DFT results

According to PBEsol, Ta4NbCr3C4 [Pm] has an atomic volume of 12.1 A^3/atom.